Calculated properties

## single W adatom on Cu(111) with Ni in a quarter of its top layer
transition-state theory on r²SCAN+rVV10 results
remark: not checked against measurements; the added element's arrangement is assumed; the prefactor is assumed, and may be tenfold off
rate per path of the adatom exchange mechanism with a surface-layer atom at 25 °C: 5.3e-05 s⁻¹
rate per path of the adatom exchange mechanism with a surface-layer atom at 100 °C: 0.11 s⁻¹
rate per path of the adatom exchange mechanism with a surface-layer atom at 250 °C: 660 s⁻¹
rate per path of the adatom exchange mechanism with a surface-layer atom at 400 °C: 83000 s⁻¹